{"formula": "thermal MoSi₂ ALD (MoOCl₄ → SiH₂I₂) on the Si-terminated (10-11) face of hexagonal-phase MoSi₂", "case": "doses: 10 Pa for 2 s then 100 Pa for 10 s, with 5 s purges", "xc": "a mean-field microkinetic model on RPBE//rev-vdW-DF2 (worse than guessing on published processes)", "remark": "this model missed its lab check; some by-products' volatility is assumed; saturation is unsure, as dense layers rebuild the surface; etching; that may be false, as this functional puts deposition too far uphill; the amount may depend on the film's assumed reach; etching may be this functional's error", "net Mo growth per cycle (200 °C) [atoms/nm²]": -5.0, "net Si growth per cycle (200 °C) [atoms/nm²]": -10, "net Mo growth per cycle (300 °C) [atoms/nm²]": -5.0, "net Si growth per cycle (300 °C) [atoms/nm²]": -10, "net Mo growth per cycle (400 °C) [atoms/nm²]": -5.0, "net Si growth per cycle (400 °C) [atoms/nm²]": -10}
{"formula": "thermal ALD of Mo on Mo(110) using MoCl₄ followed by AlH₃(N(CH₃)₃)", "case": "doses: 10 Pa for 2 s then 100 Pa for 10 s, with 5 s purges", "xc": "a mean-field microkinetic model on optB88-vdW//rev-vdW-DF2 (worse than guessing on published processes)", "remark": "this model missed its lab check; saturation is unsure, as dense layers rebuild the surface; the cycles deposit an excess of the co-reactant's metal, off the film's composition, with solid Al4C3 favoured; the co-reactant alone keeps depositing its own metal", "net Mo growth per cycle (100 °C) [atoms/nm²]": 3.3}
{"formula": "Mo₅Si₃ film grown by thermal ALD from successive MoO₂Cl₂, Si₂Cl₆ and H₂ exposures, in that order, on Si-terminated Mo₅Si₃(110)", "case": "doses: 10 Pa for 2 s then 100 Pa for 10 s then 100 Pa for 10 s, with 5 s purges", "xc": "a mean-field microkinetic model on rev-vdW-DF2 (worse than guessing on published processes)", "remark": "this model missed its lab check; saturation is unsure, as dense layers rebuild the surface; no growth of Mo5Si3, with solid SiO2 favoured; that may be false, as this functional puts deposition too far uphill", "net Mo growth per cycle (100 °C) [atoms/nm²]": 0.00, "net Si growth per cycle (100 °C) [atoms/nm²]": 0.00, "net Mo growth per cycle (200 °C) [atoms/nm²]": 0.00, "net Si growth per cycle (200 °C) [atoms/nm²]": 0.00, "net Mo growth per cycle (300 °C) [atoms/nm²]": 0.00, "net Si growth per cycle (300 °C) [atoms/nm²]": 0.00}
{"formula": "Mo₃Si-on-Mo₃Si(110) thermal ALD (Si-terminated starting surface, Mo(C₆H₆)₂ pulse then SiH₃N(CH₃)₂ pulse)", "case": "doses: 10 Pa for 2 s then 100 Pa for 10 s, with 5 s purges", "xc": "a mean-field microkinetic model on optB88-vdW//rev-vdW-DF2 (worse than guessing on published processes)", "remark": "this model missed its lab check; the model has no sink for the precursor's carbon, so any that stays limits growth; no growth of Mo3Si, with solid C favoured; that may be false, as this functional puts deposition too far uphill", "net Mo growth per cycle (300 °C) [atoms/nm²]": 0.00, "net Si growth per cycle (300 °C) [atoms/nm²]": 0.00}
{"formula": "thermal ALD of Mo2N on Mo/N-terminated β-Mo2N(001) from MoI4, then (CH3)2NNH2", "case": "doses: 10 Pa for 2 s then 100 Pa for 10 s, with 5 s purges", "xc": "a mean-field microkinetic model on optB88-vdW//rev-vdW-DF2 (worse than guessing on published processes)", "remark": "this model missed its lab check; the model lacks some of a nitride's states, so a lack of growth may be false; growth from the precursor alone may be false; saturation is unsure, as dense layers rebuild the surface; no growth of Mo2N, with solid MoI2 favoured; that may be false, as this functional puts deposition too far uphill", "net Mo growth per cycle (100 °C) [atoms/nm²]": 0.00, "net N growth per cycle (100 °C) [atoms/nm²]": 0.00}